Calculated properties

Al$_{2}$GaInN$_{4}$ (space group P$\bar{6}$m2), under 2 GPa pressure; DFT-PBEsol; electron band mass: 0.18 m_e
3R-WS$_{2}$, uniaxial strain ε = +1.6% along [11$\bar{2}$0]; MS2; calculated electronic band gap: 1.01 eV; vs experiment: unstrained WS2 (3R, R3m): optical gap = 2.07 eV